DFT results

Formula & Space group & Method & Result \\
\hline
BaCoTaO$_{5}$ & #15 & r2SCAN+U & average cobalt spin moment with its induced spin polarisation included 4 Bohr magnetons \\
Tl$_{3}$Fe$_{2}$PaO$_{6}$ & #164 & DFT-HSE06 & calculated energy band gap 2.37 eV \\
Tl$_{2}$CeYS$_{4}$ & #10 & r2SCAN+rVV10 & hull distance 6 meV atom⁻¹; E$_{coh}$ per atom 4.91 eV per atom; ρ$_{calc}$ 5.90 g/cc; E$_{form}$ (SOC) -1.660 eV per atom \\
RbPb$_{2}$F$_{5}$ & #71 & DFT-r2SCAN & atomic volume 18.7 Å³/atom \\